According to r2SCAN, hexagonal ordered Mg0.9375Cd0.0625 (P-6m2) has an elongation ratio of the Wulff shape of 1, a flatness of the Wulff construction of 1.05, a largest {hkl} Wulff area fraction of 43 %, an area-weighted mean surface energy from the Wulff construction of 0.69 J/m2, a formation energy of a 5-nanometer particle of 0.108 eV per atom and a sphericity of the equilibrium crystal shape of 0.93. At the r2SCAN level, tetragonal Y5Al3C4 (yttrium aluminum carbide) (P4/mbm) shows an elongation ratio of the Wulff shape of 1.03, a flatness of the Wulff construction of 1, a largest {hkl} Wulff area fraction of 34 %, an area-weighted mean surface energy from the Wulff construction of 1.48 J/m2, a formation energy of a 5-nanometer particle of -0.320 eV per atom and a sphericity of the equilibrium crystal shape of 0.95. According to r2SCAN+rVV10, hexagonal LaVGe3 (lanthanum vanadium germanide) (P6_3/mmc) has an elongation ratio of the Wulff shape of 1.01, a flatness of the Wulff construction of 1, an area-weighted mean surface energy from the Wulff construction of 1.477 J/m2, a formation energy of a 5-nanometer particle of -0.445 eV per atom and a sphericity of the equilibrium crystal shape of 0.98. At the r2SCAN level, Ba7Bi3O2 (I4/mmm) shows an elongation ratio of the Wulff shape of 1, a flatness of the Wulff construction of 1.17, a largest {hkl} Wulff area fraction of 29 %, an area-weighted mean surface energy from the Wulff construction of 0.40 J/m2, a formation energy of a 5-nanometer particle of -1.579 eV per atom and a sphericity of the equilibrium crystal shape of 0.92. At the r2SCAN+rVV10 level, trigonal WAlGe (tungsten aluminum germanide) (P3_212) shows an elongation ratio of the Wulff shape of 1.12, a flatness of the Wulff construction of 1, an area-weighted mean surface energy from the Wulff construction of 2.229 J/m2, a formation energy of a 5-nanometer particle of 0.170 eV per atom and a sphericity of the equilibrium crystal shape of 0.96. According to r2SCAN, D88 Zr5Si3 has an elongation ratio of the Wulff shape of 1, a flatness of the Wulff construction of 1.14, a largest {hkl} Wulff area fraction of 32 %, an area-weighted mean surface energy from the Wulff construction of 1.978 J/m2, a formation energy of a 5-nanometer particle of -0.571 eV per atom and a sphericity of the equilibrium crystal shape of 0.96. According to r2SCAN+rVV10, tetragonal ordered Hg0.8Cd0.2Se0.8S0.2 (I-4m2) has an elongation ratio of the Wulff shape of 1, a flatness of the Wulff construction of 1.32, a largest {hkl} Wulff area fraction of 31 %, an area-weighted mean surface energy from the Wulff construction of 0.329 J/m2, a formation energy of a 5-nanometer particle of -0.242 eV per atom and a sphericity of the equilibrium crystal shape of 0.91. At the r2SCAN+rVV10 level, cubic intermetallic Eu2HgTl (Fm-3m) shows an elongation ratio of the Wulff shape of 1, a flatness of the Wulff construction of 1, an area-weighted mean surface energy from the Wulff construction of 0.843 J/m2, a formation energy of a 5-nanometer particle of -0.415 eV per atom and a sphericity of the equilibrium crystal shape of 0.94. At the r2SCAN+rVV10 level, monoclinic NbNi2Se3 (niobium nickel selenide) (P2_1/m) shows an elongation ratio of the Wulff shape of 1.33, a flatness of the Wulff construction of 3.71, a largest {hkl} Wulff area fraction of 61 %, an area-weighted mean surface energy from the Wulff construction of 0.432 J/m2, a formation energy of a 5-nanometer particle of -0.535 eV per atom and a sphericity of the equilibrium crystal shape of 0.67. At the r2SCAN level, tetragonal ordered Fe5Ga0.5Al2.5 (I422) shows an elongation ratio of the Wulff shape of 1, a flatness of the Wulff construction of 1.028, an area-weighted mean surface energy from the Wulff construction of 1.80 J/m2, a formation energy of a 5-nanometer particle of 0.091 eV per atom and a sphericity of the equilibrium crystal shape of 0.97. According to r2SCAN+rVV10, monoclinic GeNb2Te4 (P2_1/c) has an elongation ratio of the Wulff shape of 1.15, a flatness of the Wulff construction of 4.89, a largest {hkl} Wulff area fraction of 69 %, an area-weighted mean surface energy from the Wulff construction of 0.39 J/m2, a formation energy of a 5-nanometer particle of -0.424 eV per atom and a sphericity of the equilibrium crystal shape of 0.62. According to r2SCAN+rVV10, tetragonal TiPd5Si (titanium palladium silicide) (P4/mmm) has an elongation ratio of the Wulff shape of 1, a flatness of the Wulff construction of 1.03, an area-weighted mean surface energy from the Wulff construction of 2.042 J/m2, a formation energy of a 5-nanometer particle of -0.458 eV per atom and a sphericity of the equilibrium crystal shape of 0.95. According to r2SCAN+rVV10, tetragonal ordered Hg0.5Zn0.5SnAs2 (I-4) has an elongation ratio of the Wulff shape of 1.12, a flatness of the Wulff construction of 1, an area-weighted mean surface energy from the Wulff construction of 0.70 J/m2, a formation energy of a 5-nanometer particle of 0.007 eV per atom, a sphericity of the equilibrium crystal shape of 0.97 and a {001} Wulff area fraction of 3.9 %. According to r2SCAN, tetragonal Pm2HgSe (promethium mercury selenide) (P4/mmm) has an elongation ratio of the Wulff shape of 1.07, a flatness of the Wulff construction of 1, an area-weighted mean surface energy from the Wulff construction of 0.74 J/m2, a formation energy of a 5-nanometer particle of -1.102 eV per atom and a {001} Wulff area fraction of 27.3 %. At the r2SCAN level, tetragonal Zr4NbC5 (zirconium niobium carbide) (I4/mmm) shows an elongation ratio of the Wulff shape of 1.06, a flatness of the Wulff construction of 1, an area-weighted mean surface energy from the Wulff construction of 1.603 J/m2, a formation energy of a 5-nanometer particle of -0.740 eV per atom and a sphericity of the equilibrium crystal shape of 0.81. At the r2SCAN level, orthorhombic La3IrO7 (lanthanum iridium oxide) (Cmcm) shows an elongation ratio of the Wulff shape of 1.05, a flatness of the Wulff construction of 1.06, a largest {hkl} Wulff area fraction of 36 %, an area-weighted mean surface energy from the Wulff construction of 1.03 J/m2, a formation energy of a 5-nanometer particle of -2.738 eV per atom and a sphericity of the equilibrium crystal shape of 0.917. At the r2SCAN level, trigonal CdIr2O6 (cadmium iridium oxide) (P-31m) shows an elongation ratio of the Wulff shape of 1, a flatness of the Wulff construction of 2.01, a largest {hkl} Wulff area fraction of 44 %, an area-weighted mean surface energy from the Wulff construction of 0.98 J/m2, a formation energy of a 5-nanometer particle of -0.790 eV per atom and a {0001} Wulff area fraction of 9.4 %. At the r2SCAN+rVV10 level, rhombohedral intermetallic Li15Ba2Al2 (R-3m) shows an elongation ratio of the Wulff shape of 1.08, a flatness of the Wulff construction of 1, a largest {hkl} Wulff area fraction of 25 %, an area-weighted mean surface energy from the Wulff construction of 0.53 J/m2, a formation energy of a 5-nanometer particle of 0.070 eV per atom and a sphericity of the equilibrium crystal shape of 0.97. According to r2SCAN, orthorhombic distrontium copper trioxide (Immm) has an elongation ratio of the Wulff shape of 1.06, a flatness of the Wulff construction of 1.217, a largest {hkl} Wulff area fraction of 37 %, an area-weighted mean surface energy from the Wulff construction of 0.85 J/m2, a formation energy of a 5-nanometer particle of -2.210 eV per atom and a sphericity of the equilibrium crystal shape of 0.86. According to r2SCAN+rVV10, orthorhombic intermetallic Y2Ni2Sn (Immm) has an elongation ratio of the Wulff shape of 1.03, a flatness of the Wulff construction of 1.069, an area-weighted mean surface energy from the Wulff construction of 1.41 J/m2, a formation energy of a 5-nanometer particle of -0.378 eV per atom and a sphericity of the equilibrium crystal shape of 0.94. At the r2SCAN level, CaFe2O6 (P-31m) shows an elongation ratio of the Wulff shape of 1, an area-weighted mean surface energy from the Wulff construction of 1.042 J/m2 and a formation energy of a 5-nanometer particle of -1.678 eV per atom. According to r2SCAN, hexagonal Zr2CAs (P6_3/mmc) has an elongation ratio of the Wulff shape of 1.43, a flatness of the Wulff construction of 1, a largest {hkl} Wulff area fraction of 47 %, an area-weighted mean surface energy from the Wulff construction of 1.60 J/m2, a formation energy of a 5-nanometer particle of -0.925 eV per atom and a sphericity of the equilibrium crystal shape of 0.93. According to r2SCAN+rVV10, 1T-Gd2CCl2 has an elongation ratio of the Wulff shape of 1, a flatness of the Wulff construction of 5.9, a largest {hkl} Wulff area fraction of 73 %, an area-weighted mean surface energy from the Wulff construction of 0.28 J/m2, a formation energy of a 5-nanometer particle of -1.683 eV per atom and a sphericity of the equilibrium crystal shape of 0.58. At the r2SCAN level, rhombohedral intermetallic Nb3MnFe8 (R3m) shows an elongation ratio of the Wulff shape of 1, a flatness of the Wulff construction of 1.01, a largest {hkl} Wulff area fraction of 27 %, an area-weighted mean surface energy from the Wulff construction of 2.61 J/m2, a formation energy of a 5-nanometer particle of 0.215 eV per atom and a sphericity of the equilibrium crystal shape of 0.98. According to r2SCAN+rVV10, tetragonal Sc4Ga2O (scandium gallium oxide) (I4/mmm) has an elongation ratio of the Wulff shape of 1, a flatness of the Wulff construction of 1.25, a largest {hkl} Wulff area fraction of 28 %, an area-weighted mean surface energy from the Wulff construction of 1.439 J/m2, a formation energy of a 5-nanometer particle of -1.158 eV per atom and a sphericity of the equilibrium crystal shape of 0.94. According to r2SCAN, triclinic Zr7N8 (zirconium nitride) (P-1) has an elongation ratio of the Wulff shape of 1.01, a flatness of the Wulff construction of 1.04, a largest {hkl} Wulff area fraction of 30.4 %, an area-weighted mean surface energy from the Wulff construction of 1.47 J/m2, a formation energy of a 5-nanometer particle of -1.716 eV per atom and a sphericity of the equilibrium crystal shape of 0.83. According to r2SCAN+rVV10, hexagonal intermetallic SrIn2 (P6_3/mmc) has an elongation ratio of the Wulff shape of 1, a flatness of the Wulff construction of 1.16, an area-weighted mean surface energy from the Wulff construction of 0.874 J/m2, a formation energy of a 5-nanometer particle of -0.423 eV per atom and a sphericity of the equilibrium crystal shape of 0.94. At the r2SCAN+U level, double perovskite Sr2NiUO6 shows an elongation ratio of the Wulff shape of 1.04, a flatness of the Wulff construction of 1.025, a largest {hkl} Wulff area fraction of 25 %, an area-weighted mean surface energy from the Wulff construction of 1.06 J/m2, a formation energy of a 5-nanometer particle of -2.906 eV per atom and a sphericity of the equilibrium crystal shape of 0.94. According to r2SCAN, cubic Sc12Ni6Ge (scandium nickel germanide) (Im-3) has an elongation ratio of the Wulff shape of 1, a flatness of the Wulff construction of 1, a largest {hkl} Wulff area fraction of 46 %, an area-weighted mean surface energy from the Wulff construction of 1.40 J/m2, a formation energy of a 5-nanometer particle of -0.208 eV per atom and a sphericity of the equilibrium crystal shape of 0.98. According to r2SCAN, scheelite-type europium(II) molybdate has an elongation ratio of the Wulff shape of 1, a flatness of the Wulff construction of 1.21, a largest {hkl} Wulff area fraction of 48 %, an area-weighted mean surface energy from the Wulff construction of 0.69 J/m2, a formation energy of a 5-nanometer particle of -2.693 eV per atom and a sphericity of the equilibrium crystal shape of 0.93. According to r2SCAN+rVV10, Cu2SiTe2S (Imm2) has an elongation ratio of the Wulff shape of 1.15, a flatness of the Wulff construction of 1.225, a largest {hkl} Wulff area fraction of 47 %, an area-weighted mean surface energy from the Wulff construction of 0.34 J/m2, a formation energy of a 5-nanometer particle of -0.104 eV per atom and a sphericity of the equilibrium crystal shape of 0.87. At the r2SCAN+rVV10 level, tetragonal intermetallic Ca4Cd3Pb (I4/mmm) shows an elongation ratio of the Wulff shape of 1.03, a flatness of the Wulff construction of 1, an area-weighted mean surface energy from the Wulff construction of 0.81 J/m2, a formation energy of a 5-nanometer particle of -0.297 eV per atom and a sphericity of the equilibrium crystal shape of 0.93.